First-principles data

r2SCAN run on H at the Σ = 5 (210)[001] symmetric tilt grain boundary in bcc W, interstitial solute, N/A = 1.11 nm⁻² finished: nearest-neighbour H–W spacing (minimum) = 1.96 Å, net atomic charge of the H solute from Bader analysis = -0.53 e, GB expansion along the plane normal, referenced to the clean GB = 0.02 Å